HISS run on V_Ge near the SiO2/Si0.25Ge0.75(001) interface (Si0.25Ge0.75 strain-relaxed), 3.3 Å from interface 2 on the Si0.25Ge0.75 side, at a site with 3 Ge and 1 Si nearest neighbours (remark: one site in one model; a nearby site is lower; a lower state of another sort isn't counted; the same calculation in HSE06 missed its lab check) finished: (+1/0) charge transition level above the VBM of Si0.25Ge0.75 = 0.00 eV, (0/-1) charge transition level above the VBM of Si0.25Ge0.75 = 0.22 eV, (-1/-2) charge transition level above the VBM of Si0.25Ge0.75 = 0.98 eV